Computed values

Crystal	Space group	Case	Functional	Remark	Result
pristine (010) facet of Pnma NiSi (smallest lattice constant b)	-	surface Ni atom (bonded to H and 4 Si, and to Si of the adsorbate; 0.2 Å above the adsorbate-free surface's top heavy atom; one of 2 alike) beside intact adsorbed trisilylamine, 0.89 nm⁻² coverage	r2SCAN on r2SCAN+rVV10 geometries	the thin slab distorts; the surface is metastable, as it has a lower form; partly dissociated, with a bond stretched by over 18%; at best metastable, as a reacted form is lower	Q_Bader of Ni (ground state) -0.53 e; Bader charge of Ni with the core hole (hole charge included) -0.13 e; difference between the highest and lowest initial-state Ni 2p3/2 shifts of like atoms 0.18 eV
orthorhombic titanium disilicide (TiSi2)	Fddd	Ni diffusion via vacancies, substituting for Ti, as a complex with a vacant Ti site, axes ordered a < b < c	r2SCAN	-	Q_Bader(Ni), lowest-energy state -0.19 e; local magnetic moment on Ni in the most stable configuration 0.0 Bohr magnetons; relaxation volume Ω_rel of the lowest-energy state -9.5 Å3; shortest Ni–Si interatomic distance in the most stable configuration 2.45 Å; shortest Ni–Ti interatomic distance in the most stable configuration 3.18 Å
free-standing monolayer h-BN with a four-atom hole (one N and its three neighbours) whose 6 rim atoms are O-substituted, plus one adsorbed Ni atom	-	as adsorbed	r2SCAN+rVV10	-	Bader effective charge of Ni, positive for electron loss 0.05 e; μ_Ni (Hirshfeld) 1.83 Bohr magnetons; total magnetic moment 2 Bohr magnetons; shortest Ni-O distance 2.13 Å
Ni single atom on a free-standing 1H-MoS2 monolayer with a single O-for-S substitution in the top S layer	-	adsorption geometry, approach from the underside	r2SCAN+rVV10	-	Bader effective charge of Ni, positive for electron loss 0.42 e; μ_Ni (Hirshfeld) 0.00 Bohr magnetons; total magnetic moment 0 Bohr magnetons; shortest Ni-S distance 2.10 Å; shortest Ni-Mo distance 2.52 Å
bare NiAl(110)	-	surface Ni atom (bonded to 6 Al and 4 Ni, and to Si of the adsorbate; 0.1 Å below the adsorbate-free surface's top heavy atom; one of 2 alike) beside intact adsorbed SiCl2, coverage 1.08 per nm²	r2SCAN on r2SCAN+rVV10 geometries	-	Q_Bader of Ni (ground state) -1.61 e; Bader charge of Ni with the core hole (hole charge included) -0.84 e
hexagonal tantalum(III) nitride (TaN)	P-6m2	Ni diffusion via vacancies, on the N sublattice, in a pair with one N vacancy	r2SCAN	-	Q_Bader(Ni), lowest-energy state -1.23 e; local magnetic moment on Ni in the most stable configuration 0.0 Bohr magnetons; relaxation volume Ω_rel of the lowest-energy state 9.7 Å3; shortest Ni–Ta interatomic distance in the most stable configuration 2.22 Å; shortest Ni–N interatomic distance in the most stable configuration 2.69 Å
trigonal tungsten hemicarbide (W2C)	P-31m	Ni diffusion via vacancies, on the W sublattice, in a pair with one W vacancy	r2SCAN	-	q_Bader(Ni) at the transition state 0.17 e; μ(Ni) at the transition state 0.0 Bohr magnetons; defect relaxation volume in the saddle-point configuration -6.8 Å3; minimum Ni-C distance at the transition state 1.92 Å; minimum Ni-W distance at the transition state 2.47 Å
cubic cobalt disilicide (CoSi2)	Fm-3m	Ni diffusion via vacancies, on the Co sublattice, in a pair with one Co vacancy	r2SCAN	-	Q_Bader(Ni), lowest-energy state -1.14 e; local magnetic moment on Ni in the most stable configuration 0.0 Bohr magnetons; relaxation volume Ω_rel of the lowest-energy state -3.0 Å3; shortest Ni–Si interatomic distance in the most stable configuration 2.32 Å